{"formula": "CoWP", "sg": "Pnma", "case": "(001) surface, 10.0 Å film", "xc": "r2SCAN", "surface energy [J/m²]": 2.5}